Simulation summary

[DFT (r2SCAN)] ordered In0.3Ga0.3Al0.4P0.6As0.4 [Cm]: mean distance between the arsenic site and the 4 closest atoms = 2.482 Å
[hybrid DFT (HSE06)] As3N5 [C2/c]: mean distance between the arsenic site and the 4 closest atoms = 1.769 Å
[DFT (r2SCAN)] Li2CuAsS4 [Pc]: mean distance between the arsenic site and the 4 closest atoms = 2.196 Å
[DFT (r2SCAN)] ordered Al0.125In0.375Ga0.5As0.75Sb0.25 [Pm]: mean distance between the arsenic site and the 4 closest atoms = 2.567 Å
[DFT (r2SCAN)] Bi2TaAsO8 [P2/c]: mean distance between the arsenic site and the 4 closest atoms = 1.705 Å
[r2SCAN+D3(BJ)] SrCaAs4O8 [Cm]: mean distance between the arsenic site and the 4 closest atoms = 1.946 Å
[DFT (r2SCAN)] WAs4 [C2/c]: mean distance between the arsenic site and the 4 closest atoms = 2.496 Å